Simulation summary

a-Si3N4 slab terminated by NH2 (4.3 nm⁻²) and NH (4.3 nm⁻²), full inhibitor layer of acetylacetone (enol) (bound by Hacac + NH2* → C5H7O2* + NH3), A = 1.16 nm², θ = 3.4 molecules nm⁻² by HSE06-D3(BJ)//r2SCAN+rVV10 (remark: r2SCAN+rVV10 missed its lab check on layers' densities and losses; one patch of a glass that a learned potential made; the slab has a lower form; this layer may not form) -> mean ΔE_r per molecule -0.30 eV, reaction energy of putting back the most weakly held molecule -0.02 eV
Al at the coincidence interface of Cu(111) with N-terminated TiN(111), most stable site, one solute atom per 0.66 nm², matched at 4:3 surface cells, rotated by 30°, TiN strained by -2.4% and -2.4% by r²SCAN (remark: an idealized interface, with no sites tried inside the TiN) -> nearest N neighbor distance of the Al solute 1.95 Å, nearest Cu neighbor distance of the Al solute 2.55 Å, Bader charge on the Al solute atom 2.07 e, μ_Hirshfeld(Al solute) 0.00 μB, volume of the Voronoi polyhedron around the Al solute 10.7 Å^3
gas-phase dissociative ionization e⁻ + TiCl4(SMe2) → TiCl3(SMe2) + Cl⁺ + 2 e⁻ by B2GP-PLYP-D3(BJ)//ωB97X-D3(BJ) (remark: not checked against measurements) -> thermodynamic threshold (T = 0 K) 16.32 eV
reaction Al(CH3CH(CH2)CH3)3* → Al(CH3CH(CH2)CH3)2* + CH3CH(CH2)CH3* on Al-terminated θ-CuAl2(001) precovered with 2.7 CH3CH(CH2)CH3 per nm², lateral cell area: 1.83 nm² by harmonic transition-state theory on RPBE//rev-vdW-DF2 (remark: the layer rearranges into a higher form than its reference, and a lower one may exist; the search may have missed a lower arrangement of the layer; no saddle, as the path falls straight to the products; may be too fast, as any rise to the separated fragments isn't counted) -> log10 of the reactive sticking coefficient at 300 °C, neglecting site blocking by the layer -29.3
hydrogen-occupied oxygen vacancy (one H) in a-In-Ga-Zn-O, metal atomic ratio In:Ga:Zn = 5:1:6, mean of the values at the individual sites by HSE06 (relaxed in HSE06) + transition-state theory with r2SCAN prefactors (remark: a learned potential made the glass; not checked against measurements; in r2SCAN it would probably ionise first at some sites) -> log10 hopping rate [s⁻¹], metal-bound H to OH, lowest-E_a hop, charge state +1, 100 °C -1.0, log10 hopping rate [s⁻¹], metal-bound H to OH, lowest-E_a hop, charge state +1, 250 °C 3.0, log10 hopping rate [s⁻¹], metal-bound H to OH, lowest-E_a hop, charge state +1, 400 °C 5.3
Mo_Ta defect 4.0 Å beneath the Al-terminated (110) surface of Al3Ta by BEEF-vdW on rescaled rev-vdW-DF2 geometries (remark: the same calculation in rev-vdW-DF2 missed its lab check on pure metals) -> E_sub (Mo replacing Ta, solid Mo and Ta as references) -0.05 eV
SiClOC(CH3)(CHC(CH3)(O)) on the Co/Si termination of CoSi2(110) by RPBE//rev-vdW-DF2 (remark: the same calculation in rev-vdW-DF2 missed its lab check) -> formation energy with gas-phase CH4, H2O, SiH4, HCl and H2 molecules as reference 4.86 eV
3C-silicon carbide (F-43m, No. 216), F_i center, net charge +1 e by r2SCAN + T-matrix (remark: not checked against measurements; the defect's scattering is probably a little low; a weak resonance can come from the cell's size; rough, as an atom is too loosely held to be harmonic) -> phonon frequency at the scattering resonance 2.5 THz
HfO2 (amorphous, 6.7 surface OH per nm²), As atom (bonded to 3 H, and to Hf of the surface) of intact adsorbed AsH3, surface concentration Γ = 0.84 nm⁻² by r2SCAN ΔSCF on r2SCAN+rVV10 geometries (remark: not checked against measurements; one small patch, and a learned potential made the glass) -> ΔE_B(As 3d5/2) relative to As bound to 3 H in AsH3(g) -1.16 eV, As 3d5/2 initial-state shift vs. As bound to 3 H in AsH3(g) 0.42 eV, final-state term of ΔBE(As 3d5/2) vs. gas-phase AsH3 (reference As bonded to 3 H) -1.58 eV
transition state of the gas-phase abstraction Ru(dmbd)(CO)3 + CH3 → Ru(CH3C(CH2)C(CH2)CH2)(CO)3 + CH4, doublet path; dmbd: 2,3-dimethylbutadiene by ωB97X-D3(BJ) -> imag. freq. (abs. value) 1802 cm^-1, q_Hirshfeld (first reactant fragment) 0.01 e, net spin population on the first reactant fragment 0.48
bare (110) face of molybdenum, reaction Mo(NMe2)4 → C8H23MoN4* + H* (by C-H scission; Mo(NMe2)4 = tetrakis(dimethylamido)molybdenum) at a full inhibitor layer of bis(dimethylamino)dimethylsilane (bound by SiMe2(NMe2)2 → SiC6H17N2* + ½ H2; 2.0 per nm²), at a gas pressure of 10 Pa, in a 1.54 nm² simulation cell by transition-state theory on rev-vdW-DF2//r2SCAN+rVV10 (remark: not checked against measurements; a product has no bond to the surface, and might desorb; the inhibitors move aside, over an unknown barrier; with estimated vibrations) -> common logarithm of the rate coefficient for the reverse process (per second) at 250 °C 2.3
amorphous In-Zn-O with In:Zn = 1:3, O atom (bonded to 1 In and 4 Zn; 3.07 Å from the defect) at an O vacancy (charge +2; the missing O was bonded to 3 In and 1 Zn; nearest metals Zn at 1.7 Å, In at 2.6 Å, In at 2.7 Å, In at 2.8 Å and Zn at 3.2 Å) by HSE06 on r2SCAN geometries (remark: such values missed their lab check; a learned potential made the glass; includes a lasting rearrangement of the glass) -> nuclear quadrupole coupling constant C_Q of ¹⁷O 1.62 MHz
a-SiO2 with an OH site density of 4.1 sites/nm², (benzene)(1,3-cyclohexadiene)ruthenium adsorbed on a full inhibitor layer of bis(dimethylamino)dimethylsilane (bound by SiMe2(NMe2)2 + H* → SiC4H12N* + C2H7N; 2.1 per nm²), less one molecule per cell,, at a gas pressure of 10 Pa, in a 1.45 nm² simulation cell by transition-state theory on ωB97M-V//r2SCAN+rVV10 (remark: not checked against measurements; one patch of a glass that a learned potential made; the reference layer relaxed to a lower form; the slab has a lower form; with estimated vibrations) -> log10(θ) at adsorption-desorption equilibrium for the intact molecule, 250 °C, reactions ignored -5.8
protolytic elimination of H2 from SiHCl3 + (CH3)3CNH2 to form SiCl3NHC(CH3)3 in the gas phase by PW6B95-D3(BJ)//ωB97X-D3(BJ) (remark: the same calculation in ωB97M-V missed its lab check on activation energies) -> singlet TS enthalpy relative to isolated reactants (T = 298 K) 136.4 kJ/mol
single Mo atom adsorbed on a free-standing 2H-MoS2 monolayer at +4% biaxial strain by dielectric-dependent range-separated hybrid r2SCAN (remark: depends on the cell's size; the same atoms are lower as another defect; such values missed their lab check) -> (+1/0) level relative to the valence band maximum 1.03 eV, (+1/0) level's depth below the conduction band minimum 0.73 eV, ε(+1/0) − E_vac -5.33 eV, (0/−1) level relative to the valence band maximum 1.40 eV, (0/−1) level's depth below the conduction band minimum 0.36 eV, ε(0/-1) − E_vac -4.96 eV
YAG (Y3Al5O12) (Ia-3d), interstitial P by HSE06 (remark: a lower state may be missing; an unsure finite-size correction; the host's gap may be too narrow; this method missed its lab check) -> (+5/+3) level relative to the valence band maximum 2.22 eV, (+5/+3) level's depth below the conduction band minimum 4.07 eV
gas-phase ion-pair formation e⁻ + Sn(O)Me2 → Sn(O)Me⁺ (rearranged) + CH3⁻ + e⁻ by PBE0-D3(BJ)//ωB97X-D3(BJ) (remark: not checked against measurements) -> thermodynamic threshold (T = 0 K) 7.68 eV
elementary step SiCl3OC(CH3)(CHC(CH3)(O))* → SiCl2OC(CH3)(CHC(CH3)(O))* + Cl* over the Co/Si-terminated CoSi(100) slab by harmonic transition-state theory on r2SCAN+rVV10//rev-vdW-DF2 (remark: the same calculation in rev-vdW-DF2 missed its lab check on barriers; the slab's lower magnetic state isn't used) -> log₁₀(k_−1/s⁻¹), reverse step, per site with θ = 1 for each reacting adsorbate, T = 300 °C -4.5, log10 of the reactive sticking coefficient at 300 °C 0.0
the reaction Rh(cyclo[CCHCHCHCH])(C2H4)2* → Rh(C2H4)2* + cyclo[CCHCHCHCH]* on Rh(211) by r2SCAN+rVV10//rev-vdW-DF2 (remark: the same calculation in rev-vdW-DF2 missed its lab check; no saddle, and the path may rise further; the slab's lower magnetic state isn't used) -> activation energy along the proposed path, from the adsorbed reactant 0.87 eV
I in place of one W atom in the top plane of the W(110) surface, I relaxes off the site by RPBE on rescaled rev-vdW-DF2 geometries (remark: the same calculation in rev-vdW-DF2 missed its lab check on pure metals) -> formation energy of substitutional I on the W site relative to HI(g) − 1/2 H2(g) and W(s) -0.68 eV, segregation energy relative to the equivalent site 4.4 Å below the surface (negative if this site is favored) -6.05 eV
gas-phase dissociation ZnMe2(thf)⁺ → ZnMe2 + THF⁺, thf: tetrahydrofuran by ωB97M-V//ωB97X-D3(BJ) (remark: not checked against measurements) -> E_diss at 0 K 1.79 eV
Ge-Sn bond breaking by H2O in the water-solvated GeH3-SnH3 cluster model of GeSn, microsolvated by 3 additional waters, in pure water, direct adduct-free channel by LC-ωPBE-D3(BJ)/SMD//B3LYP-D4 (remark: this method missed its lab check) -> Gibbs free energy of the reactant complex relative to the separated reactants at 25 °C 19.9 kJ/mol, relative free energy of the post-cleavage intermediate carrying a new group on its center (25 °C, sum of isolated reactants set to zero) 150.1 kJ/mol, G_rel of the 2nd TS (H transfer, 25 °C, reference: reactants at infinite separation) 146.7 kJ/mol, ΔG_PC relative to isolated reactants (T = 25 °C) 47.3 kJ/mol
the gas-phase dissociative ionization e⁻ + Htfac → CH3C(O)CHCCF3⁺ (as loosely held pieces) + OH + 2 e⁻, parent molecule: trifluoroacetylacetone (enol) by B2GP-PLYP-D3(BJ)//ωB97X-D3(BJ) (remark: this method's mean absolute error is over its lab check's limit) -> thermodynamic threshold (T = 0 K) 12.54 eV
isolated slab with 6 metal-atom layers built from bulk P21/c ZrO2 in the (010) orientation, +3% in-plane biaxial strain, unpassivated by r2SCAN+rVV10 (remark: not checked against measurements) -> average Bader charge on the cations of cation plane 1, counting inwards from the surface (mean of the two sides) 2.63 e, average Bader charge on the cations of cation plane 2, counting inwards from the surface (mean of the two sides) 2.67 e, average Bader charge on the cations of cation plane 3, counting inwards from the surface (mean of the two sides) 2.68 e